{"compound": "ScAg8Zn4", "space_group": "C2/m, #12", "method": "r²SCAN", "D(E) averaged from about 0.4 eV below to about 0.4 eV above E_F [states/eV per atom]": 0.416}
{"compound": "Hf3Co4Si4", "space_group": "Immm, #71", "method": "HSE", "D(E) averaged from about 0.4 eV below to about 0.4 eV above E_F [states/eV per atom]": 0.412}